First-principles data

Task: estimate the PBE0-D3(BJ) result for the gas-phase reaction Nb((CH3)3CN)(N(CH3)2)3 → NbH((CH3)3CN)(N(CH3)2)2 + CH3NCH2 (remark: the same calculation in ωB97M-V missed its lab check on main-group barriers; the saddle lies below the separated products).
Answer: activation entropy at 298 K and 1 bar (one step) -15 J/(mol K)

Q: What does ωB97X-D3(BJ) give for the protonolysis reaction Ta(CH3O)5(g) + HI(g) → Ta(CH3O)4I(g) + CH3OH(g)?
A: The activation entropy at 298 K and 1 bar (from separated reactants, singlet path) is -156.7 J/(mol K) and the zero-point contribution to the activation enthalpy (from separated reactants, singlet path) is 4.2 kJ/mol.

Q: What does ωB97X-D3(BJ) give for the gas-phase abstraction Ir(EtCp)(CO)2 + OH → Ir(cyclo[C(CHCH3)CHCHCHCH])(CO)2 + H2O?
A: The activation entropy at 298 K and 1 bar (from separated reactants, doublet path) is -144.1 J/(mol K) and the zero-point contribution to the activation enthalpy (from separated reactants, doublet path) is -3.2 kJ/mol.

Q: What does ωB97X-D3(BJ) give for the protonolysis reaction Nb(CH3)3Cl2(g) + N2H4(g) → Nb(NH2NH)(CH3)2Cl2(g) + CH4(g)?
A: The activation entropy at 298 K and 1 bar (from separated reactants, singlet path) is -206.8 J/(mol K) and the zero-point contribution to the activation enthalpy (from separated reactants, singlet path) is 5.7 kJ/mol.